Calculated properties

* amorphous indium gallium oxide with an atomic In:Ga ratio of 1:2, Ga atom (bonded to 5 O; 3.76 Å from the defect) at an O vacancy with one H 3.6 Å away (charge -1; as H on metal; the missing O was bonded to 1 In and 2 Ga; the metals nearest to the vacant site are In at 1.5 Å, Ga at 1.7 Å, In at 2.5 Å, Ga at 3.0 Å and Ga at 3.3 Å): HSE06 on r2SCAN geometries (remark: such values missed their lab check; a learned potential made the glass; metals trap two of the electrons, and in HSE06 such forms are almost never as stable as charge +1; the sign means little, as η is near 1) C_Q(⁷¹Ga) -12.5 MHz